a-Hf0.5Zr0.5O2/a-SiO2 stack, Zr atom (bonded to 5 O at 1.88 to 2.31 Å; 4.2 Å from the defect's centre; 2.0 Å into the amorphous Hf0.5Zr0.5O2 from the interface) at an O vacancy (charge +2; 5.6 Å into the amorphous Hf0.5Zr0.5O2 from the interface) in a stack
functional: HSE06 ΔSCF
remark: atoms' shifts narrowly missed their lab check; one small model of the interface; includes a wider rearrangement of the stack
ΔBE (Zr 3d, same atom, with defect minus without): 0.21 eV

ordered Hf0.5Zr0.5O2 [Pc], La–C defect pair (La_Hf–C_O), polar orthorhombic phase, Hf and Zr in alternate (001) planes, charge +1, on the O site with 2 Hf at 2.12 to 2.24 Å and 2 Zr at 2.15 to 2.26 Å, atom: Zr with 6 O at 2.04 to 2.22 Å and 1 C at 2.36 Å, 2.4 Å from the defect
functional: HSE06 ΔSCF on r²SCAN geometries
remark: such values missed their lab check, which had only other elements
Zr 3d BE shift vs. pristine crystal: -0.50 eV

m-zirconia, Ti–N defect pair (Ti_Zr–N_O), charge -1, on the O site with 4 Zr at 2.15 to 2.27 Å, atom: Zr with 6 O at 2.06 to 2.28 Å and 1 N at 2.17 Å, 2.2 Å from the defect
functional: PBEsol ΔSCF on r²SCAN geometries
remark: such values missed their lab check, which had only other elements
Zr 3d BE shift vs. pristine crystal: -0.57 eV